Calculated properties

## CaCu(SeO3)2 (space group C2/c, no. 15)
r²SCAN+U results
remark: without scattering by spins
r2SCAN+U phonon thermal conductivity in the a direction at 300 K from Boltzmann transport theory: 2.50 W/m-K
lattice thermal conductivity along the b axis at 300 K (BTE, r2SCAN+U): 4.66 W/m-K
c-axis lattice thermal conductivity at 300 K from the Boltzmann transport equation with r2SCAN+U: 3.20 W/m-K
phonon thermal conductivity κ_ph in the direction where it is highest, from the Boltzmann equation with r2SCAN+U at 300 K: 4.66 W/m-K
directionally averaged isotopically pure lattice thermal conductivity κ_lat at 300 K from the Boltzmann transport equation with r²SCAN+U: 3.48 W/m-K

## HfVCl6 (space group P-31c, no. 163)
r²SCAN+U+rVV10 results
remark: without scattering by spins
r2SCAN+U phonon thermal conductivity in the a direction at 300 K from Boltzmann transport theory: 3.06 W/m-K
lattice thermal conductivity along the b axis at 300 K (BTE, r2SCAN+U): 3.06 W/m-K
c-axis lattice thermal conductivity at 300 K from the Boltzmann transport equation with r2SCAN+U: 0.75 W/m-K
directionally averaged isotopically pure lattice thermal conductivity κ_lat at 300 K from the Boltzmann transport equation with r²SCAN+U: 2.31 W/m-K
lattice thermal conductivity along the most conductive direction at 300 K (dispersion-corrected r2SCAN+U): 3.1 W/m-K

## CaMnTi2O6 (space group P42mc)
r²SCAN+U results
remark: without scattering by spins
r2SCAN+U phonon thermal conductivity in the a direction at 300 K from Boltzmann transport theory: 3.92 W/m-K
lattice thermal conductivity along the b axis at 300 K (BTE, r2SCAN+U): 3.92 W/m-K
c-axis lattice thermal conductivity at 300 K from the Boltzmann transport equation with r2SCAN+U: 3.29 W/m-K
phonon thermal conductivity κ_ph in the direction where it is highest, from the Boltzmann equation with r2SCAN+U at 300 K: 3.92 W/m-K
directionally averaged isotopically pure lattice thermal conductivity κ_lat at 300 K from the Boltzmann transport equation with r²SCAN+U: 3.73 W/m-K

## orthorhombic Ca3Mn2O7 (space group Cmc2_1, no. 36)
r²SCAN+U results
remark: without scattering by spins
r2SCAN+U phonon thermal conductivity in the a direction at 300 K from Boltzmann transport theory: 4.36 W/m-K
lattice thermal conductivity along the b axis at 300 K (BTE, r2SCAN+U): 4.69 W/m-K
c-axis lattice thermal conductivity at 300 K from the Boltzmann transport equation with r2SCAN+U: 4.96 W/m-K
phonon thermal conductivity κ_ph in the direction where it is highest, from the Boltzmann equation with r2SCAN+U at 300 K: 4.96 W/m-K
directionally averaged isotopically pure lattice thermal conductivity κ_lat at 300 K from the Boltzmann transport equation with r²SCAN+U: 4.68 W/m-K

## Na4Cu3FeO8 (space group R-3m, no. 166)
r²SCAN+U results
remark: without scattering by spins
r2SCAN+U phonon thermal conductivity in the a direction at 300 K from Boltzmann transport theory: 17.46 W/m-K
lattice thermal conductivity along the b axis at 300 K (BTE, r2SCAN+U): 17.46 W/m-K
c-axis lattice thermal conductivity at 300 K from the Boltzmann transport equation with r2SCAN+U: 9.57 W/m-K
phonon thermal conductivity κ_ph in the direction where it is highest, from the Boltzmann equation with r2SCAN+U at 300 K: 17.46 W/m-K
directionally averaged isotopically pure lattice thermal conductivity κ_lat at 300 K from the Boltzmann transport equation with r²SCAN+U: 14.96 W/m-K

## FeAs2O6 (space group P-31m, no. 162)
r²SCAN+U results
remark: without scattering by spins
r2SCAN+U phonon thermal conductivity in the a direction at 300 K from Boltzmann transport theory: 22.00 W/m-K
lattice thermal conductivity along the b axis at 300 K (BTE, r2SCAN+U): 20.67 W/m-K
c-axis lattice thermal conductivity at 300 K from the Boltzmann transport equation with r2SCAN+U: 9.29 W/m-K
phonon thermal conductivity κ_ph in the direction where it is highest, from the Boltzmann equation with r2SCAN+U at 300 K: 22.00 W/m-K
directionally averaged isotopically pure lattice thermal conductivity κ_lat at 300 K from the Boltzmann transport equation with r²SCAN+U: 17.37 W/m-K

## Rb3CuO2 (space group P21/c)
r²SCAN+U results
r2SCAN+U phonon thermal conductivity in the a direction at 300 K from Boltzmann transport theory: 0.79 W/m-K
lattice thermal conductivity along the b axis at 300 K (BTE, r2SCAN+U): 0.74 W/m-K
c-axis lattice thermal conductivity at 300 K from the Boltzmann transport equation with r2SCAN+U: 0.73 W/m-K
phonon thermal conductivity κ_ph in the direction where it is highest, from the Boltzmann equation with r2SCAN+U at 300 K: 0.87 W/m-K
thermal-conductivity-weighted median phonon mean free path Λ_50 at 300 K (Boltzmann transport, r2SCAN with Hubbard U): 12.1 nm
directionally averaged isotopically pure lattice thermal conductivity κ_lat at 300 K from the Boltzmann transport equation with r²SCAN+U: 0.77 W/m-K

## Fe2GeO5 (space group P-1, no. 2)
r²SCAN+U results
remark: without scattering by spins
r2SCAN+U phonon thermal conductivity in the a direction at 300 K from Boltzmann transport theory: 9.04 W/m-K
lattice thermal conductivity along the b axis at 300 K (BTE, r2SCAN+U): 7.34 W/m-K
c-axis lattice thermal conductivity at 300 K from the Boltzmann transport equation with r2SCAN+U: 8.63 W/m-K
phonon thermal conductivity κ_ph in the direction where it is highest, from the Boltzmann equation with r2SCAN+U at 300 K: 9.94 W/m-K
directionally averaged isotopically pure lattice thermal conductivity κ_lat at 300 K from the Boltzmann transport equation with r²SCAN+U: 8.33 W/m-K